Calculated properties

We ran the relaxation of a second structure type (r2SCAN) on half-Heusler YNiSb and found that its Eg(ZrBeSi-type) − Eg(original phase) at the DFT level is -0.40 eV and its change in volume ΔV/V0 upon adopting the ZrBeSi prototype structure is -0.3 %.